First-principles data

## Ag2Zn in I4/mmm, no. 139, (100) plane strained biaxially by -1.2%
GGA-PBEsol results
lowest optical phonon at the zone centre (negative if imaginary): 94.80 cm⁻¹

## Ti5MoN6 in P-62m, no. 189
PET-OMat-S (machine-learned potential) results
lowest optical phonon at the zone centre (negative if imaginary): 247.9 cm⁻¹